First-principles data

r2SCAN + transition-state theory predicts that interstitial hydrogen in amorphous SnO2 (remark: a learned potential made the glass; the activation energy is too high, to judge by measurements on In-Ga-Zn oxides) has a σ_Ea of the defect diffusion coefficient over samples, charge +1, 100 to 400 °C of 0.18 eV.
HSE06 + transition-state theory with r2SCAN prefactors gives interstitial H in amorphous In-Ga-Zn oxide (In:Ga:Zn = 3:1:1) (remark: a learned potential made the glass; the activation energy is too high, to judge by measurements) a σ_Ea of the defect diffusion coefficient over samples, charge +1, 100 to 400 °C of 0.11 eV.
DD-PBE0 + transition-state theory with r2SCAN prefactors gives hydrogen interstitial defect in amorphous In-Si-Zn oxide of metal composition In:Si:Zn = 3:1:2 (remark: a learned potential made the glass; the activation energy is too high, to judge by measurements on In-Ga-Zn oxides) a σ_Ea of the defect diffusion coefficient over samples, charge +1, 100 to 400 °C of 0.10 eV.
r2SCAN + transition-state theory gives hydrogen interstitial defect in amorphous In-Ga-Zn oxide of metal composition In:Ga:Zn = 1:4:1 (remark: a learned potential made the glass; the activation energy is too high, to judge by measurements) a σ_Ea of the defect diffusion coefficient over samples, charge +1, 100 to 400 °C of 0.12 eV.